pristine Cu(111), reaction [C2H3O2]* + HfCpCl3 → Cl* + [C2H3O2]Hf(C5H5)Cl2* (HfCpCl3 = trichloro(cyclopentadienyl)hafnium) at a full inhibitor layer of acetic acid (bound by AcOH → C2H3O2* + ½ H2; 6.7 per nm²), A = 1.48 nm² per cell
functional: r²SCAN+rVV10
Bader charge of the reacting Cu atom at the transition state: 0.27 e
Bader charge of the reacting O atom at the transition state: -1.29 e
Bader charge of the reacting Hf atom at the transition state: 2.48 e
Bader charge of the reacting Cl atom at the transition state: -0.64 e